DFT results

With r²SCAN+rVV10, we obtain for the etch step (*O)3SiF + HF(g) → (*O)2SiF2 + *OH (HF breaking the Si-O back bond, with a neighbouring group of the surface as the proton's relay) on amorphous SiO2 with a free OH density of 1.4 nm⁻² (reacting Si: initial d(Si-F) = 1.58 Å, d(Si-O) = 1.63, 1.63, 1.65 Å, 1.63 Å bond broken, 1.45 nm² supercell) (remark: this method missed its lab check on barriers; one patch of a glass that a learned potential made; one site of one small amorphous model; other bonds change too; the surface is metastable, as it has a lower form) an activation barrier (from the adsorbed state) of 1.67 eV, a transition-state energy (relative to the separated reactants) of 1.04 eV and a reverse barrier of 2.36 eV.